Formula & Symmetry & Functional & Axial strain ε$_{a}$ (%) at a volume strain of 1% & Δb/b (%) per 1% ΔV/V & Axial strain ε$_{c}$ (%) at a volume strain of 1% \\
\hline
TeSO$_{4}$ & No. 46 & r2SCAN meta-GGA & 0.08 & 0.32 & 0.60 \\